formula  space group  case  method  density of states within about 0.4 eV of the Fermi level [states/eV per atom]
PtWNb14  Cmmm, no. 65  -  N12  1.080
Ni3PdSr2Ge4  C222, no. 21  substitutional As impurity at the Ge site (As_Ge) (site 1 of 3), 1 in every 12 substituted  HSE06  0.398